Simulation summary

Within r²SCAN+rVV10, RbK₃S₂ (space group #115) is found to have a me* (DOS) of 0.37 m_0, a conduction-band effective DOS at 300 K of 5.6e+18 cm⁻³, a CB1–CB2 separation of 0.85 eV, an effective hole mass of 6.5 m_0, a hole density-of-states effective mass of 6.0 m_0 and a valence-band effective DOS at 300 K of 3.7e+20 cm⁻³. C₁₅H₁₁Br₂MnN₃ (space group #15) was studied in r²SCAN+rVV10, where its me* (DOS) equals 7.1 m_0, its conduction-band effective DOS at 300 K equals 4.7e+20 cm⁻³, its E(next same-spin CB) − E(lowest CB) equals 0.15 eV, its hole density-of-states effective mass equals 22 m_0, its valence-band effective DOS at 300 K equals 2.5e+21 cm⁻³ and its separation of the two highest valence bands in the VBM spin channel equals 0.82 eV. C10H14LiN5O3 (space group P-1) was studied in r²SCAN+rVV10, where its me* (DOS) equals 17 m_0, its conduction-band effective DOS at 300 K equals 1.7e+21 cm⁻³, its CB1–CB2 separation equals 0.08 eV, its effective hole mass equals 16 m_0, its hole density-of-states effective mass equals 8.8 m_0 and its valence-band effective DOS at 300 K equals 6.5e+20 cm⁻³. Within r²SCAN+rVV10, Cs2NpSnS4 (space group P2/m) is found to have a me* (DOS) of 7.7 m_0, a conduction-band effective DOS at 300 K of 5.4e+20 cm⁻³, an E(next same-spin CB) − E(lowest CB) of 0.02 eV, an effective hole mass of 0.71 m_0, a hole density-of-states effective mass of 0.84 m_0 and a valence-band effective DOS at 300 K of 1.9e+19 cm⁻³. Within r²SCAN+rVV10, K₄I₃Cl (space group #65) is found to have a me* (DOS) of 0.37 m_0, a conduction-band effective DOS at 300 K of 5.7e+18 cm⁻³, a CB1–CB2 separation of 0.75 eV, an effective hole mass of 2.6 m_0, a hole density-of-states effective mass of 3.5 m_0 and a valence-band effective DOS at 300 K of 1.7e+20 cm⁻³. Na₂BiScS₄ (space group #10) was studied in DFT-r2SCAN, where its me* (DOS) equals 1.8 m_0, its conduction-band effective DOS at 300 K equals 6.2e+19 cm⁻³, its CB1–CB2 separation equals 0.28 eV, its effective hole mass equals 0.91 m_0, its hole density-of-states effective mass equals 1.8 m_0 and its valence-band effective DOS at 300 K equals 6.1e+19 cm⁻³. Within r²SCAN+rVV10, Pb₄I₃Br₅ (space group #156) is found to have a me* (DOS) of 0.70 m_0, a conduction-band effective DOS at 300 K of 1.5e+19 cm⁻³, a CB1–CB2 separation of 0.29 eV, an effective hole mass of 4.8 m_0, a hole density-of-states effective mass of 2.9 m_0 and a valence-band effective DOS at 300 K of 1.3e+20 cm⁻³. C₂₂H₂₄CoN₄O₈ (space group #2) was studied in r²SCAN+rVV10, where its me* (DOS) equals 7.4 m_0, its conduction-band effective DOS at 300 K equals 5.1e+20 cm⁻³, its E(next same-spin CB) − E(lowest CB) equals 0.73 eV, its energy separation to the opposite-spin conduction band minimum equals 0.78 eV, its hole density-of-states effective mass equals 14 m_0 and its valence-band effective DOS at 300 K equals 1.3e+21 cm⁻³. Within r²SCAN+rVV10, Sr₂AcPaSb₄ (space group #10) is found to have a me* (DOS) of 1.2 m_0, a conduction-band effective DOS at 300 K of 3.3e+19 cm⁻³, a CB1–CB2 separation of 0.03 eV, an effective hole mass of 0.42 m_0, a hole density-of-states effective mass of 0.52 m_0 and a valence-band effective DOS at 300 K of 9.5e+18 cm⁻³. CsV2P5O16 (space group Pc) was studied in r²SCAN+U, where its me* (DOS) equals 11 m_0, its conduction-band effective DOS at 300 K equals 9e+20 cm⁻³, its E(next same-spin CB) − E(lowest CB) equals 0.00 eV, its energy separation to the opposite-spin conduction band minimum equals 1.26 eV, its effective hole mass equals 13 m_0 and its hole density-of-states effective mass equals 7.9 m_0. Within r²SCAN+U, CsCrF₄ (space group #189) is found to have a me* (DOS) of 4.2 m_0, a conduction-band effective DOS at 300 K of 2.1e+20 cm⁻³, an E(next same-spin CB) − E(lowest CB) of 0.08 eV, a hole density-of-states effective mass of 22 m_0, a valence-band effective DOS at 300 K of 2.6e+21 cm⁻³ and a separation of the two highest valence bands in the VBM spin channel of 0.09 eV. Within r²SCAN+rVV10, C20H22N2O10 (space group P-1) is found to have a me* (DOS) of 3.3 m_0, a conduction-band effective DOS at 300 K of 1.5e+20 cm⁻³, a CB1–CB2 separation of 1.61 eV, an effective hole mass of 33 m_0, a hole density-of-states effective mass of 20 m_0 and a valence-band effective DOS at 300 K of 2.3e+21 cm⁻³. NaTiSbO₅ (space group #15) was studied in DFT-r2SCAN, where its me* (DOS) equals 1.4 m_0, its conduction-band effective DOS at 300 K equals 4e+19 cm⁻³, its CB1–CB2 separation equals 1.23 eV, its effective hole mass equals 5.4 m_0, its hole density-of-states effective mass equals 9.4 m_0 and its valence-band effective DOS at 300 K equals 7.2e+20 cm⁻³. Within r²SCAN+U, Mn₆O₇F₅ (space group #8) is found to have a me* (DOS) of 8.5 m_0, a conduction-band effective DOS at 300 K of 6.2e+20 cm⁻³, an E(next same-spin CB) − E(lowest CB) of 0.05 eV, an effective hole mass of 12 m_0, a hole density-of-states effective mass of 11 m_0 and a valence-band effective DOS at 300 K of 8.6e+20 cm⁻³. AgGaO(SeO₄) (space group #15) was studied in DFT-r2SCAN, where its me* (DOS) equals 0.34 m_0, its conduction-band effective DOS at 300 K equals 5.1e+18 cm⁻³, its CB1–CB2 separation equals 1.75 eV, its effective hole mass equals 3.7 m_0, its hole density-of-states effective mass equals 3.7 m_0 and its valence-band effective DOS at 300 K equals 1.8e+20 cm⁻³. Within r²SCAN+rVV10, Ba₂GeSe₂S₂ (space group #11) is found to have a me* (DOS) of 0.68 m_0, a conduction-band effective DOS at 300 K of 1.4e+19 cm⁻³, a CB1–CB2 separation of 0.53 eV, an effective hole mass of 0.88 m_0, a hole density-of-states effective mass of 1.3 m_0 and a valence-band effective DOS at 300 K of 3.6e+19 cm⁻³.